K2SF2Cl4 (I4/mmm) by GGA-PBEsol (remark: doubtful) -> hole conductivity effective mass (directional harmonic mean) 1.524 m_e
SrCaS₂O₈ (#148), uniaxially strained by +1.6% along [0001], zero transverse strain by WC -> hole conductivity effective mass (directional harmonic mean) 2.728 m_e
CaSbAsO6 (P312) by GGA-PBEsol (remark: doubtful: two programs disagree under PBEsol) -> hole conductivity effective mass (directional harmonic mean) 3.428 m_e
Zn₄SSe₃ (#38) by LMBJ -> hole conductivity effective mass (directional harmonic mean) 0.431 m_e